GGA-PBE run on ReMoTe4 (space group P-6m2, no. 187) finished: magnetic moment = 0.09 μ_B/atom
GGA-PBE run on SnPtNd (space group P-62m, no. 189) finished: magnetic moment = 1.08 μ_B/atom
GGA-PBE run on V2Ti2HfN5 (space group R3m, no. 160), cell parameters taken from HfTi2Nb2N5 (remark: doubtful) finished: magnetic moment = 0.12 μ_B/atom
AM05 run on Fe2BaTe3 (space group Cmcm, no. 63) finished: magnetic moment = 0.80 μ_B/atom
DFT-LDA run on NiO, atomically thin sheet, strained +1.5% along both in-plane axes finished: magnetic moment = 0.50 μ_B/atom
GGA-PBEsol run on Mn4Cu4PAs3 (space group Amm2, no. 38), (001)-plane biaxial strain: -1% (remark: not the ground state; doubtful) finished: magnetic moment = 0.85 μ_B/atom
rev-vdW-DF2 run on Fe2PCl (space group P4mm, no. 99), ε = +2% along [110], all other strain components zero finished: magnetic moment = 1.08 μ_B/atom
DFT-LDA run on MoTeO4 (space group Cmmm, no. 65) finished: magnetic moment = 0.30 μ_B/atom
rev-vdW-DF2+U run on Ba2FeTaO6 (space group P4/mmm) (remark: not the ground state) finished: magnetic moment = 0.50 μ_B/atom
r2SCAN meta-GGA run on VRbI2O8 (space group P-1, no. 2) finished: magnetic moment = 0.00 μ_B/atom
GGA-PBE run on Fe2CoPd (space group Amm2), on the lattice of Fe2CoNi finished: magnetic moment = 1.79 μ_B/atom
GGA-PBE run on VHfS4 (space group R-3m, no. 166) finished: magnetic moment = 0.29 μ_B/atom